{"formula": "Mn₂BiSb (manganese bismuth antimonide)", "sg": "P4mm, no. 99", "xc": "r2SCAN with spin-orbit coupling, self-consistent", "K (self-consistent r2SCAN+SOC) [MJ/m³]": -7.01, "MAE per magnetic atom (r2SCAN, self-consistent) [meV]": -2.519}
{"formula": "Fe-Co-Pt compound FeCoPt₂", "sg": "P4/mmm, no. 123", "xc": "r2SCAN with spin-orbit coupling, self-consistent", "K (self-consistent r2SCAN+SOC) [MJ/m³]": 9.77, "MAE per magnetic atom (r2SCAN, self-consistent) [meV]": 1.664}
{"formula": "Mn₅GaSe₈ (manganese gallium selenide)", "sg": "F4̄3m, no. 216", "xc": "the calculation of magnetocrystalline anisotropy (cubic symmetry alone, to second order)", "K (self-consistent r2SCAN+SOC) [MJ/m³]": 0.00, "MAE per magnetic atom (r2SCAN, self-consistent) [meV]": 0.000, "self-consistent r2SCAN anisotropy field [T]": 0.0, "theoretical limit of the maximum energy product (self-consistent r2SCAN) [kJ/m³]": 0, "magnetic hardness parameter κ (self-consistent r2SCAN)": 0.00}